tetragonal Al2 Au1 Ca1 Ga1 (space group I4mm, no. 107) was studied in r2SCAN meta-GGA, where its ΔH_f equals -0.62 eV atom⁻¹. Mg3Ni (space group Pnma) was studied in r2SCAN meta-GGA, where its ΔH_f equals -0.05 eV atom⁻¹. Within r2SCAN meta-GGA, tetragonal Hf6 In1 Zn1 (space group P4/mmm, no. 123) is found to have a ΔH_f of -0.12 eV atom⁻¹. Within r2SCAN meta-GGA, CaCu3Si2 (space group C2/m) is found to have a ΔH_f of -0.30 eV atom⁻¹. Within r²SCAN+rVV10, rhombohedral Cl2 Fr1 Tl1 (space group R-3m, no. 166) is found to have a ΔH_f of -1.69 eV atom⁻¹. Within r2SCAN meta-GGA, orthorhombic Cu5 F12 Li1 (space group Cmmm, no. 65) is found to have a ΔH_f of -1.95 eV atom⁻¹. Ta3Mn4Al (space group P4/mmm) was studied in r2SCAN meta-GGA, where its ΔH_f equals -0.12 eV atom⁻¹. Within r2SCAN meta-GGA, PdRhVS4 (space group Imma) is found to have a ΔH_f of -0.71 eV atom⁻¹. monoclinic Ag3 Cl7 In1 (space group Cm, no. 8) was studied in r²SCAN+rVV10, where its ΔH_f equals -0.89 eV atom⁻¹. trigonal Ca2 Pd6 Sn1 (space group P-3m1, no. 164) was studied in r2SCAN meta-GGA, where its ΔH_f equals -0.61 eV atom⁻¹. Within r²SCAN+rVV10, monoclinic Ag1 Pa1 S4 Tl2 (space group P2/m, no. 10) is found to have a ΔH_f of -0.99 eV atom⁻¹. Within r²SCAN+rVV10, CsRaTaS4 (space group P21/m) is found to have a ΔH_f of -1.71 eV atom⁻¹. orthorhombic Cs3 Te4 Tl1 (space group Immm, no. 71) was studied in r²SCAN+rVV10, where its ΔH_f equals -0.81 eV atom⁻¹. La2Cu4AlSi3 (space group P-4m2) was studied in r2SCAN meta-GGA, where its ΔH_f equals -0.56 eV atom⁻¹. C26H30N2NiO4P2S4 (space group P-1) was studied in r²SCAN+rVV10, where its ΔH_f equals -0.18 eV atom⁻¹. trigonal Au1 Pd1 Sb1 Sn1 (space group P3m1, no. 156) was studied in r2SCAN meta-GGA, where its ΔH_f equals -0.28 eV atom⁻¹.